antiparallel bilayer HfSe₂ halfway between the AbC AcB and AbC BaC stackings, 8 GPa pressure applied perpendicular to the layers, first letter is the lowest site, anion sites in capitals
functional: LDA
remark: not checked against measurements
H − H(AbC AcB): 56.95 meV per unit cell
perpendicular distance between facing atomic planes of neighbouring layers: 2.580 angstrom

antiparallel bilayer HfS₂ halfway between the AbC AcB and AbC BaC stackings, 2 GPa pressure applied perpendicular to the layers, first letter is the lowest site, anion sites in capitals
functional: LDA
remark: not checked against measurements
H − H(AbC AcB): 21.17 meV per unit cell
perpendicular distance between facing atomic planes of neighbouring layers: 2.767 angstrom

antiparallel bilayer of ZrSe2 with its upper layer shifted 1/6 of the cell's long diagonal from AbC CbA stacking, under a vertical pressure of 1 GPa, sites lettered from the bottom, anions in capitals, AbC AcB is at 1/3
functional: r²SCAN+rVV10
remark: not checked against measurements
H − H(AbC AcB): 62.79 meV per unit cell
perpendicular distance between facing atomic planes of neighbouring layers: 3.292 angstrom
potential step ΔV (upper minus lower vacuum): 18.6 mV

antiparallel bilayer PtS₂ halfway between the AbC AcB and AbC BaC stackings, 1 GPa pressure applied perpendicular to the layers, first letter is the lowest site, anion sites in capitals
functional: r²SCAN+rVV10
remark: not checked against measurements
H − H(AbC AcB): 31.32 meV per unit cell
perpendicular distance between facing atomic planes of neighbouring layers: 2.910 angstrom

double-layer SnS₂ with a 180° interlayer rotation and atomic planes stacked AbC CbA from bottom to top, 1 GPa pressure applied perpendicular to the layers, first letter is the lowest site, anion sites in capitals
functional: HSE06-D3(BJ) on r²SCAN+rVV10 geometries
remark: not checked against measurements; sensitive to the layer spacing, which this method didn't relax
H − H(AbC AcB): 161.14 meV per unit cell

double-layer SnSe₂ with a 180° interlayer rotation and atomic planes stacked AbC CbA from bottom to top, 4 GPa pressure applied perpendicular to the layers, first letter is the lowest site, anion sites in capitals
functional: optB86b-vdW
remark: not checked against measurements; sensitive to the choice of valence shells
H − H(AbC AcB): 382.41 meV per unit cell
perpendicular distance between facing atomic planes of neighbouring layers: 3.343 angstrom

antiparallel bilayer PtSe₂ halfway between the AbC AcB and AbC BaC stackings, 4 GPa pressure applied perpendicular to the layers, first letter is the lowest site, anion sites in capitals
functional: rev-vdW-DF2
remark: not checked against measurements; sensitive to the choice of valence shells
H − H(AbC AcB): 67.78 meV per unit cell
perpendicular distance between facing atomic planes of neighbouring layers: 2.580 angstrom